Calculated properties

Crystal & Symmetry & Case & Method & Result \\
\hline
Cu2HgSiS4 & Pmn21 & Cr substituting for Si, 1 in 4 & MACE-MPA-0 (machine-learned potential) & substitution energy 0.71 eV \\
MgSc$_{2}$Sn & P4/mmm & neutral Sn vacancy, supercell of 32 atoms & HSE12s & density of states within about 0.4 eV of the Fermi level 0.859 states/eV per atom \\